According to harmonic transition-state theory on optB88-vdW//rev-vdW-DF2, CH3C(CH2)(O)C(CH2)CH2(a) → CH3C(CH2)(O)C(CH)CH2(a) + H(a) on the Ru(10-11) facet (remark: the same calculation in rev-vdW-DF2 missed its lab check on barriers) has a log10(kf/s⁻¹) at 200 °C of 8.4, a log10(kf/s⁻¹) at 300 °C of 9.2, a log10(kf/s⁻¹) at 400 °C of 9.8 and a log10 of the site-normalized backward rate constant in s⁻¹ at unit coverages, 300 °C of 6.5. At the harmonic transition-state theory on r2SCAN+rVV10//rev-vdW-DF2 level, BHCl2(a) → BHCl(a) + Cl(a) on the Mo(111) facet (remark: the same calculation in rev-vdW-DF2 missed its lab check on barriers; a reactant or product has no intact minimum; further bonds break past the saddle) shows a log10(kf/s⁻¹) at 200 °C of 11.9, a log10(kf/s⁻¹) at 300 °C of 12.1, a log10(kf/s⁻¹) at 400 °C of 12.2 and a log10 of the reactive sticking probability at 300 °C of 0.0.